Simulation summary

According to PET-OMAD-S (machine-learned potential), orthorhombic InGa2AlAs4 in Pmm2, orthorhombic (+1.6% biaxial strain in the (001) plane) has a softest optical mode frequency at q = 0 (negative if unstable) of 50.84 cm-1.
According to DFT-r2SCAN, orthorhombic La4O4TeS in Cmmm, orthorhombic (+0.8% biaxial strain in the (100) plane) has a softest optical mode frequency at q = 0 (negative if unstable) of 44.74 cm-1, an orientationally averaged electronic relative permittivity εr,∞ of 5.631 and a long-wavelength index of refraction (isotropic average) of 2.373.